Crystal, Symmetry, System, Method, Remark, Result
tantalum metal, Im-3m, "Zr replacing Ta at the coherent twin interface with (112) twin plane, after sliding sideways from the ideal structure", r2SCAN, not checked against measurements, "ΔE_seg (site adjacent to the fault plane, nearest position, negative = segregation favored) -0.123 eV"
disordered RuO2 on Ru(0001) with an OH density of 3.8 nm⁻² (ruthenium native-oxide model), -, "reaction OH* + Hacac → acac* + H2O (Hacac = acetylacetone (enol)), 1.57 nm² cell", optB88-vdW//r²SCAN+rVV10, not checked against measurements; its electronic state is in doubt; one patch of a glass that a learned potential made, "reaction energy with the products still adsorbed, referenced to the separated reactants -0.52 eV; reaction energy from the separated reactants to the separated products -0.28 eV; E_des of the gaseous product 0.24 eV"
Ru(0001) surface with a 1/4 ML p(2×2) oxygen adlayer in hcp hollow sites, -, "surface Ru atom (bonded to 9 Ru, and to Cl of the adsorbate; 1.2 Å below the adsorbate-free surface's top heavy atom; one of 3 alike) beside intact adsorbed TiCl4, coverage 0.99 per nm²", RPBE ΔSCF on r²SCAN+rVV10 geometries, "its lab check passed, but had no case like this; partly dissociated, with a bond stretched by over 18%; at best metastable, as a reacted form is lower; a bond of the surface opens", Fermi-referenced Ru 3d5/2 XPS binding energy calibrated to a single measured peak 279.75 eV; ΔBE(Ru 3d5/2) vs. the substrate peak -0.24 eV
wet-etch step in which aqueous HF2⁻ breaks the Ge-O bond of the SiGe oxide model GeF3-OSiH3, -, "3 further explicit waters, etchant at 1 mol/L, an alternative to the lowest path found, associative path", ωB97M-V/C-PCM//B3LYP-D4, "this method missed its lab check; rough, as a constrained structure stands in for a saddle", activation free energy at 25 °C (largest rise from the reactants or any earlier minimum) 40.1 kJ/mol
4-atom Cu nanocluster on the hydroxylated α-Al2O3(0001) surface carrying 15.3 bridging OH per nm², -, unreacted with the surface, PBEsol, the same calculation in r2SCAN+rVV10 missed its lab check; the flat form isn't level, energy of the heaped or upright form less the flat-lying form -1.04 eV
HF2⁻-induced splitting of GeHF2-SiH3 (SiGe model cluster) at its Ge–Si bond under aqueous conditions, -, "3 further explicit waters, etchant at 1 mol/L, an alternative to the lowest path found, associative path", ωB97M-V/C-PCM//B3LYP-D4, "this method missed its lab check; rough, as a constrained structure stands in for a saddle; ωB97M-V's barriers for Ge and SiGe are far above those from measured etch rates", activation free energy at 25 °C (largest rise from the reactants or any earlier minimum) 147.4 kJ/mol
cobalt monosilicide, P2_13, vanadium dopant on a Si site, PBEsol, not checked against measurements, "relative formation energy of V (most stable site = 0) under extreme Co-rich conditions, at which a native defect forms at no energy cost 0.00 eV; relative formation energy of V (most stable site = 0) under extreme Si-rich conditions, at which a native defect forms at no energy cost 1.16 eV; formation energy relative to the most stable V site, at the midpoint of the chemical potential range 0.00 eV"
monoclinic ZrO2, P21/c, "interstitial H, net spin 1 μB at charge 0 and 0 μB at charge -1, in a metastable form at charge 0", r²SCAN + one-dimensional multiphonon theory with HSE06 coupling, "one charge is never the lowest (negative U); the host also self-traps holes; from an extrapolated curve; other routes probably dominate; near or past the s-wave limit, so it only shows fast capture; depends on where the coupling is taken; such values missed their lab check badly, and real capture can be far faster", "hole-capture cross section of the -1 charge state at 300 K, direct multiphonon process 6.6e-14 cm²"
adsorbed CH2CHCH on Pt(111), -, -, rev-vdW-DF2, this method missed its lab check, E_form using CH4 gas and H2 gas as references 2.22 eV
gas-phase dissociation Sn(allyl)Cl3⁻ (in loosely held pieces) → Sn(allyl)Cl2 + Cl⁻, -, -, ωB97M-V//ωB97X-D3(BJ), not checked against measurements, fragmentation energy at 0 K 2.08 eV
amorphous silicon oxycarbide with 9% C and no H (modelled as Si42C10O64), -, "one NH3 molecule, at one cell's bottleneck, in a ring of 14 Si, 2 C and 12 O atoms, centred 2.97 Å from the nearest atom of the undisturbed glass, closest contact H to O 2.45 Å", rev-vdW-DF2 on r²SCAN+rVV10 geometries, "not checked against measurements; the glass is a bond-switching model; for the intact gas, which may also react with the glass; a lower path may be missing", "activation energy for permeation, from the gas phase to the top of the easiest path through the glass -0.21 eV; activation energy for diffusion, from the most stable site to the top of the easiest path through the glass 0.48 eV"
Al-site Zn at the [1-10] symmetric tilt Σ3 (112) grain boundary in CsCl-type NiAl, -, one solute atom per 0.80 nm², RPBE, not checked against measurements, "minimum segregation energy over all sites, relative to a substitutional site in bulk NiAl (negative if bound) -0.17 eV"
gaseous Zr(C14H18Si2)(NEt2)2 (C14H18Si2 has SMILES C[Si]1(C)c2ccc[c-]2[Si](C)(C)c2ccc[c-]21), -, "from the crystal with space group P21/c, 4 formula units per primitive cell", rev-vdW-DF2, -, μ 0.18 D; mean Zr-N bond length 2.119 Å; mean Zr-C bond length 2.590 Å
gas-phase reaction Pt(CH2CHCH2)2 → Pt(CH2CHCH2) + CH2CHCH2, -, -, CCSD(T)//PBE0-D3(BJ), not checked against measurements; the program warned about an electronic state, molar enthalpy of reaction at 298 K 399.4 kJ/mol
gas-phase dipolar dissociation e⁻ + SeH(CF3) → SeH⁻ + CF3⁺ + e⁻, -, -, PBE0-D3(BJ)//ωB97X-D3(BJ), not checked against measurements, 0 K thermochemical threshold energy 9.63 eV
diamond cubic silicon, -, "substitutional Mn impurity (MnSi), charge 0, spin 3/2, about C3v symmetry, nucleus: Si with 3 Si at 2.33 to 2.34 Å and 1 Mn at 2.42 Å, 2.42 Å from the atom with the most spin", HSE06, may be spin-contaminated, Voronoi atomic spin population ρ 0.001 electrons; s-projected spin magnetization within the atom's PAW sphere -0.007 electrons; Np↑ − Np↓ in the atom's PAW sphere -0.018 electrons; d-projected spin magnetization within the atom's PAW sphere 0.003 electrons
bare GaAs(110) surface, -, "reaction Al (adatom) + Ga (top layer) → Al (top layer) + Ga (adatom) (an adatom's exchange into the top layer), 1.35 nm² cell", r²SCAN+rVV10, not checked against measurements, reaction energy -0.57 eV
hexagonal La2O3, P-3m1, "Al on La's site, in its lowest form at each charge", r2SCAN, the supercell may bias an open shell's anisotropy; not checked against measurements, "lowest eigenvalue of the elastic dipole tensor in charge state +1, with the Fermi level at the VBM (positive for lattice expansion) -12.2 eV; middle of the three eigenvalues of the elastic dipole P, charge state q = +1, Fermi level pinned at the VBM, P > 0 for expansion -10.1 eV; elastic dipole tensor, max. principal value (q = +1, EF at VBM, > 0 for expansion) 1.9 eV"
H-covered InP(001)-2×2, -, "reaction Zn(CH3)2(g) + H* → ZnCH3* + CH4(g) (exchange with a surface group; the molecule's C atom bonds to the surface group's H atom, and the rest of the molecule stays on the surface) at a surface P atom, one H on each dimer, 1.39 nm² cell", rev-vdW-DF2//r²SCAN+rVV10, not checked against measurements, "Ea from the adsorbed state 1.04 eV; relative energy of the transition state (zero = separated reactants) 0.58 eV; reverse activation energy from the adsorbed products 1.85 eV; overall reaction barrier, maximum energy rise from any state to a subsequent state, including product desorption 1.04 eV"
a-InGaZnO (In:Ga:Zn = 2:3:1), -, "O atom (bonded to 1 In, 1 Ga and 2 Zn; to 1 In, 1 Ga and 1 Zn without the defect; 2.57 Å from the defect) at interstitial H (charge -1; as a hydroxyl; nearest metals Ga at 2.4 Å, In at 2.6 Å, Ga at 2.6 Å, In at 3.0 Å and Zn at 3.1 Å)", HSE06 on r²SCAN geometries, "such values missed their lab check; a learned potential made the glass; metals trap two of the electrons, and in HSE06 such forms are almost never as stable as charge +1", ¹⁷O quadrupolar coupling constant C_Q -1.73 MHz
α-cristobalite SiO2(101) with 4.9 single silanols per nm², -, "Cl atom (in Cl3HfMgO; bonded to Hf; accepting an H bond from O; one of 2 alike) of the adsorbed product of the step Mg-O-H* + HfCl4 → Mg-O-HfCl3* + HCl (earlier: MgCp2 binds at O-H and loses Cp as CpH, then H2O replaces the grafted group's Cp with OH, releasing CpH), coverage 0.61 per nm²", PBEsol ΔSCF on r²SCAN+rVV10 geometries, "its lab check passed, but had no case like this; the product may have lower forms", "Cl 2p3/2 core-level binding energy (CLBE, from the surface's pre-adsorption vacuum level, aligned to one measured peak) 205.12 eV"
gas-phase reaction Ag(hfac)(C2H4) → Ag(hfac) + C2H4, -, hfac: hexafluoroacetylacetonato, ωB97M-V//PBE0-D3(BJ), not checked against measurements, bond strength as the dissociation enthalpy at T = 298 K 103.9 kJ/mol; Gibbs free energy change of the reaction at 298 K and 1 bar 57 kJ/mol; Gibbs free energy change of the reaction at 500 K and 1 bar 23 kJ/mol; Gibbs free energy change of the reaction at 700 K and 1 bar -10 kJ/mol
gas-phase ion-pair dissociation e⁻ + SiHBr2 → SiHBr⁺ + Br⁻ + e⁻, -, -, PBE0-D3(BJ)//ωB97X-D3(BJ), not checked against measurements, 0 K thermochemical threshold energy 8.45 eV
"InGaZnO4 (amorphous, bare surface)", -, "surface In atom (bonded to 4 O, and to Cl of the adsorbate; 1.2 Å below the adsorbate-free surface's top heavy atom) beside intact adsorbed TiCl4, coverage 0.86 per nm²", HSE06 ΔSCF on r²SCAN+rVV10 geometries, "its lab check passed, but had no case like this; one small patch, and a learned potential made the glass", ΔBE(In 3d5/2) vs. the substrate peak 0.33 eV